{"formula": "ordered Mg0.5Zn0.5Te", "sg": "Pmn21", "xc": "r2SCAN+rVV10 shifted to the HSE06 gap", "n∞": 2.49, "ε∞": 6.20, "refractive index at a wavelength of 589 nm": 2.69, "long-wavelength Δn": 0.015, "589 nm birefringence": 0.032, "threshold energy for direct absorption of 1 per micrometer [eV]": 2.76}
{"formula": "IrLa6Cl11", "sg": "C2/m", "xc": "r2SCAN+rVV10 shifted to the HSE06 gap", "n∞": 2.41, "ε∞": 5.80, "refractive index at a wavelength of 589 nm": 2.09, "long-wavelength Δn": 0.272, "589 nm birefringence": 0.869, "threshold energy for direct absorption of 1 per micrometer [eV]": 1.49}
{"formula": "Sr4CrN4", "sg": "Pnma", "xc": "r2SCAN shifted to the HSE06 gap", "n∞": 2.36, "ε∞": 5.58, "refractive index at a wavelength of 589 nm": 2.63, "long-wavelength Δn": 0.039, "589 nm birefringence": 0.085, "threshold energy for direct absorption of 1 per micrometer [eV]": 2.41}
{"formula": "NiNaAsO4", "sg": "R-3", "xc": "r2SCAN+U shifted to the HSE06 gap", "n∞": 1.70, "ε∞": 2.91, "refractive index at a wavelength of 589 nm": 1.73, "long-wavelength Δn": 0.019, "589 nm birefringence": 0.021, "Abbe value": 40}
{"formula": "K2CaZn2Se4", "sg": "C2/m", "xc": "r2SCAN+rVV10 shifted to the HSE06 gap", "n∞": 2.21, "ε∞": 4.87, "refractive index at a wavelength of 589 nm": 2.32, "long-wavelength Δn": 0.050, "589 nm birefringence": 0.055, "Abbe value": 13}
{"formula": "TlTa(PO4)2", "sg": "P-3m1", "xc": "r2SCAN shifted to the HSE06 gap", "n∞": 1.76, "ε∞": 3.10, "refractive index at a wavelength of 589 nm": 1.80, "long-wavelength Δn": 0.010, "589 nm birefringence": 0.009, "Abbe value": 32}
{"formula": "copper tetracyanonickelate (CuNi(CN)4)", "sg": "Cmcm", "xc": "r2SCAN+rVV10 shifted to the HSE06 gap", "n∞": 1.77, "ε∞": 3.13, "refractive index at a wavelength of 589 nm": 1.80, "long-wavelength Δn": 0.335, "589 nm birefringence": 0.354, "Abbe value": 34}
{"formula": "BiBa4AsO", "sg": "I4mm", "xc": "r2SCAN shifted to the HSE06 gap+SOC", "n∞": 2.90, "ε∞": 8.44, "refractive index at a wavelength of 589 nm": 3.44, "long-wavelength Δn": 0.081, "589 nm birefringence": 0.228, "threshold energy for direct absorption of 1 per micrometer [eV]": 0.85}
{"formula": "Nb2Sm5O12", "sg": "C2/m", "xc": "r2SCAN shifted to the HSE06 gap", "n∞": 2.18, "ε∞": 4.75, "refractive index at a wavelength of 589 nm": 1.75, "long-wavelength Δn": 0.285, "589 nm birefringence": 0.801, "threshold energy for direct absorption of 1 per micrometer [eV]": 1.81}
{"formula": "UMgSrO5", "sg": "C2/c", "xc": "r2SCAN shifted to the HSE06 gap+SOC", "n∞": 1.87, "ε∞": 3.50, "refractive index at a wavelength of 589 nm": 1.91, "long-wavelength Δn": 0.041, "589 nm birefringence": 0.035, "Abbe value": 30}
{"formula": "Cr12Ga2Zn3Se24", "sg": "I-4m2", "xc": "r2SCAN shifted to the HSE06 gap", "n∞": 3.09, "ε∞": 9.55, "refractive index at a wavelength of 589 nm": 3.68, "long-wavelength Δn": 0.002, "589 nm birefringence": 0.033, "threshold energy for direct absorption of 1 per micrometer [eV]": 1.43}
{"formula": "PuLaNIBr2", "sg": "C2/m", "xc": "r2SCAN+rVV10 shifted to the HSE06 gap", "n∞": 2.16, "ε∞": 4.69, "refractive index at a wavelength of 589 nm": 2.28, "long-wavelength Δn": 0.031, "589 nm birefringence": 0.104, "threshold energy for direct absorption of 1 per micrometer [eV]": 2.42}
{"formula": "C12H5Cl2N5O7", "sg": "P-1", "xc": "r2SCAN+rVV10 shifted to the HSE06 gap", "n∞": 1.96, "ε∞": 3.82, "refractive index at a wavelength of 589 nm": 2.08, "long-wavelength Δn": 0.569, "589 nm birefringence": 0.734, "Abbe value": 8.0}
{"formula": "Sn5MgTe6", "sg": "C2/m", "xc": "r2SCAN shifted to the HSE06 gap+SOC", "n∞": 6.11, "ε∞": 37.4, "refractive index at a wavelength of 589 nm": 4.16, "long-wavelength Δn": 0.323, "589 nm birefringence": 0.281, "threshold energy for direct absorption of 1 per micrometer [eV]": 0.35}
{"formula": "Pa2LiRb2Se6", "sg": "C2/m", "xc": "r2SCAN+rVV10 shifted to the HSE06 gap", "n∞": 2.48, "ε∞": 6.16, "refractive index at a wavelength of 589 nm": 2.36, "long-wavelength Δn": 0.669, "589 nm birefringence": 0.458, "threshold energy for direct absorption of 1 per micrometer [eV]": 1.07}
{"formula": "UCeRb2O6", "sg": "Fm-3m", "xc": "r2SCAN shifted to the HSE06 gap", "n∞": 2.09, "ε∞": 4.37, "refractive index at a wavelength of 589 nm": 2.17, "Abbe value": 18, "threshold energy for direct absorption of 1 per micrometer [eV]": 3.90, "computed blueshift of the absorption onset from the bandgap [eV]": 0.27}
{"formula": "C13H18N8", "sg": "P-1", "xc": "r2SCAN+rVV10 shifted to the HSE06 gap", "n∞": 1.74, "ε∞": 3.04, "refractive index at a wavelength of 589 nm": 1.78, "long-wavelength Δn": 0.272, "589 nm birefringence": 0.319, "Abbe value": 25}
{"formula": "AgCs2P", "sg": "Cmcm", "xc": "r2SCAN+rVV10 shifted to the HSE06 gap", "n∞": 2.56, "ε∞": 6.56, "refractive index at a wavelength of 589 nm": 3.14, "long-wavelength Δn": 0.305, "589 nm birefringence": 0.839, "threshold energy for direct absorption of 1 per micrometer [eV]": 1.83}
{"formula": "PuErRb2Te4", "sg": "P2/m", "xc": "r2SCAN+rVV10 shifted to the HSE06 gap", "n∞": 2.38, "ε∞": 5.69, "refractive index at a wavelength of 589 nm": 2.63, "long-wavelength Δn": 0.183, "589 nm birefringence": 0.346, "threshold energy for direct absorption of 1 per micrometer [eV]": 2.18}
{"formula": "LiBi4Nb3O14", "sg": "C2/c", "xc": "r2SCAN shifted to the HSE06 gap", "n∞": 2.33, "ε∞": 5.45, "refractive index at a wavelength of 589 nm": 2.43, "long-wavelength Δn": 0.040, "589 nm birefringence": 0.050, "Abbe value": 20}
{"formula": "K5OI2Br", "sg": "Immm", "xc": "r2SCAN+rVV10 shifted to the HSE06 gap", "n∞": 1.67, "ε∞": 2.78, "refractive index at a wavelength of 589 nm": 1.70, "long-wavelength Δn": 0.017, "589 nm birefringence": 0.018, "threshold energy for direct absorption of 1 per micrometer [eV]": 3.18}
{"formula": "MgBiKF6", "sg": "P-31c", "xc": "r2SCAN shifted to the HSE06 gap", "n∞": 1.51, "ε∞": 2.27, "refractive index at a wavelength of 589 nm": 1.52, "long-wavelength Δn": 0.041, "589 nm birefringence": 0.041, "Abbe value": 44}
{"formula": "Bi7O5F11", "sg": "C2", "xc": "r2SCAN shifted to the HSE06 gap", "n∞": 1.98, "ε∞": 3.93, "refractive index at a wavelength of 589 nm": 2.03, "long-wavelength Δn": 0.082, "589 nm birefringence": 0.093, "Abbe value": 32}
{"formula": "Fe2CoTlBr8", "sg": "P1", "xc": "r2SCAN+U+rVV10 shifted to the HSE06 gap", "n∞": 2.06, "ε∞": 4.26, "refractive index at a wavelength of 589 nm": 2.16, "long-wavelength Δn": 0.071, "589 nm birefringence": 0.041, "threshold energy for direct absorption of 1 per micrometer [eV]": 1.83}